Simulation summary

| Formula | Symmetry | Functional | Mean atomic volume [A^3/atom] |
|---|---|---|---|
| Bi1 Ca2 Cs2 Sb1 | P4mm, no. 99 | HSE06 | 45 |
| Sc2 Ti1 Zn1 | P4/mmm, no. 123 | HSE06 | 20 |
| Ag1 Lu1 O2 | P6₃/mmc, no. 194 | mBEEF | 16 |
| Au1 Pt1 Si4 Sr2 Zn2 | C222, no. 21 | r2SCAN | 19 |